Simulation summary

formula, space group, case, method, result
aluminum gallium tin iodide AlGaSnI6, R3, +1% axial strain in the [1-100] direction, DFT-LDA, frequency of the lowest Γ-point optical mode (negative values denote imaginary frequencies) 29.57 cm⁻¹
WMo8 intermetallic, I4/mmm, -, DFT (r2SCAN), frequency of the lowest Γ-point optical mode (negative values denote imaginary frequencies) 125.3 cm⁻¹
SrMg2As2O8, R-3, -, MACE-MPA-0 (machine-learned potential), frequency of the lowest Γ-point optical mode (negative values denote imaginary frequencies) -27.58 cm⁻¹
Rh2PtCoAl4 intermetallic, R-3m, -, hybrid DFT (HSE06), frequency of the lowest Γ-point optical mode (negative values denote imaginary frequencies) 125.9 cm⁻¹
tantalum(IV) selenide, R-3m, -0.75% axial strain in the [11-20] direction, r²SCAN+D3(BJ), frequency of the lowest Γ-point optical mode (negative values denote imaginary frequencies) 152.3 cm⁻¹
LaLuO3, P-6m2, -, DFT (PBEsol), frequency of the lowest Γ-point optical mode (negative values denote imaginary frequencies) 83.29 cm⁻¹; average ε∞ 3.736; average κL at 300 K 11.16 W/m-K; lattice thermal conductivity perpendicular to the c axis at 300 K 9.232 W/m-K; phonon thermal conductivity along the c-axis at 300 K 15.01 W/m-K; mean κ_lat of the monoisotopic crystal at T = 300 K 11.16 W/m-K
HgO2, Pa-3, -, DFT (r2SCAN), frequency of the lowest Γ-point optical mode (negative values denote imaginary frequencies) 40.01 cm⁻¹
LiLuRuH6, F-43m, -, r²SCAN+D3(BJ)-ATM, frequency of the lowest Γ-point optical mode (negative values denote imaginary frequencies) 162.7 cm⁻¹; average ε∞ 5.268; static refractive index n(0) averaged over directions 2.295; refractive index difference ne − no 0.000